Task: estimate the HSE06 result for the (11-20) surface of In2AlSb2As (P3m1) (8.9 Å film).
Answer: VBM depth below vacuum 5.2 eV

Task: estimate the LDA result for a 2D sheet of claudetite (As2O3) (layer number N = 1).
Answer: VBM depth below vacuum 6.3 eV

Q: What does PBEsol give for ZrCoH3 (Cmcm)?
A: The magnetization M is 0.1 Bohr magnetons per atom.

Q: What does PBEsol give for Ba2SrTi3O9 (Cmmm)?
A: The calculated energy band gap is 1.8 eV.

Q: What does PBEsol give for the point defect Ag_Li[0] in LiAgTa2O6 (R3) (40-atom supercell, referenced to the pure elements)?
A: The formation energy is 3.7 eV.

Task: estimate the HSEsol result for an In2GaSbAs2(11-20) slab (P3m1) (t_film = 8.8 Å).
Answer: calculated energy band gap 1.3 eV

Task: estimate the vdW-DF-cx result for Li8PbO6 (R-3).
Answer: calculated occupied-unoccupied gap 2.143 eV

Q: What does r²SCAN give for Mg2Cd2HgTe2Se3 (P1)?
A: The electron effective mass is 0.14 mₑ.

Task: estimate the PBE result for a 2D sheet of 6R-TaSe2 (layer number N = 1).
Answer: D(E) averaged from about 0.2 eV below to about 0.2 eV above E_F 0.608 states/eV per atom

Task: estimate the PBEsol result for a TiPdSi2(100) slab (Pmn2_1) (t_film = 5.9 Å).
Answer: E_vac − E_F 4.6 eV

Q: What does PBEsol give for a Fe2SeTe(100) slab (Pmmn) (t_film = 7.8 Å)?
A: The magnetization M is 0.6 Bohr magnetons per atom.

Q: What does SevenNet-l3i5 (machine-learned potential) give for a CaCdS2O8(010) slab (Amm2) (t_film = 3.5 Å)?
A: The surface energy is 0.3 J/m².

Task: estimate the r²SCAN result for wulfenite (PbMoO4) (I41/a).
Answer: maximum phonon frequency at Γ (simulation cell) 884.1 cm⁻¹

Task: estimate the PBE+D3(BJ) result for the (100) surface of GeSiO4 (Cmmm) (12.1 Å film).
Answer: electron affinity (EA) 5.3 eV

Q: What does PBEsol give for the point defect Va_V[0] in NbVC (P3m1) (27-atom supercell, referenced to the pure elements)?
A: The formation energy is 4.6 eV.

Q: What does PBEsol give for the point defect Bi_V in VCr2O6 (P4_2/mnm) (site fraction 1/4) (remark: doubtful: the moment doesn't fit the electron count, so bands are partly filled on this k-mesh)?
A: The total magnetic moment per cell is 19.33 μB and the largest atomic spin magnetic moment is 2.259 μB.

Task: estimate the r²SCAN result for CuAu-ordered Ga2AsP.
Answer: volume per atom 22 Å³ per atom

Q: What does HSE06@PBE give for a PbSnSSe(11-20) slab (R3m) (t_film = 4.3 Å)?
A: The VBM depth below vacuum is 5.1 eV.

Q: What does PBEsol give for a ThPt2Si2(100) slab (P4/nmm) (t_film = 6.4 Å)?
A: The E_vac − E_F is 4.2 eV.

Q: What does PBEsol give for a Ge4Si3C(11-20) slab (P3m1) (t_film = 7.5 Å)?
A: The surface energy is 0.7 J/m².

Q: What does PBEsol give for AuCuSn2 (Pnnm)?
A: The volume per atom is 21 Å³ per atom.

Q: What does PET-MAD-S 1.6 (machine-learned potential) give for the (11-20) surface of CaCuP (P63/mmc) (4.0 Å film)?
A: The surface energy is 1.2 J/m².

Task: estimate the PBE result for a Pb2SeTe(11-20) slab (R-3m) (t_film = 6.8 Å).
Answer: surface energy 0.5 J/m²

Measurements on MgO (Fm-3m) find an electron affinity of 1 eV.
Task: estimate the PBEsol result for a h-BN-type MgO(0001) slab (t_film = 12.7 Å).
Answer: electron affinity (EA) 2.3 eV

Task: estimate the PW91 result for a Ga3P2As(100) slab (I-4m2) (t_film = 5.8 Å).
Answer: VBM depth below vacuum 5.1 eV

Task: estimate the PBEsol result for a Si3GeSn2(100) slab (I-4m2) (hydrogen-terminated film, 6.2 Å thick).
Answer: VBM depth below vacuum 4.6 eV

Task: estimate the PBEsol result for ZrTa2 (I4/mmm).
Answer: lattice parameter a 3.348 Å, cell length c 10.26 Å, mass density 13.09 g/cc, mean NN distance 2.843 Å and minimum atomic pair distance r_min 2.762 Å

Task: estimate the PBE result for the (100) surface of Ge2Si5C (I-4) (5.3 Å film).
Answer: surface energy 1.0 J/m²

Q: What does PBE give for LaOH (P4/nmm)?
A: The ΔH_f is -2.2 eV atom⁻¹.

Task: estimate the HSE06@PBE result for a Na4SnS4(001) slab (P-42_1c) (t_film = 14.0 Å).
Answer: electron affinity (EA) 3.6 eV

Task: estimate the PBE result for the point defect Pb_In (next to 1 As and 3 P) in In3Al2P2As3 (Cm) (site fraction 1/9) (remark: doubtful).
Answer: total magnetic moment per cell 0.333 μB and largest atomic spin magnetic moment 0.033 μB

Task: estimate the PBE result for CuAu-ordered AlGaN2 (P-4m2).
Answer: mass density 4.625 g/cc, mean NN distance 1.923 Å, average distance between Al and its 4 nearest neighbours 1.907 Å and average distance between Ga and its 4 nearest neighbours 1.969 Å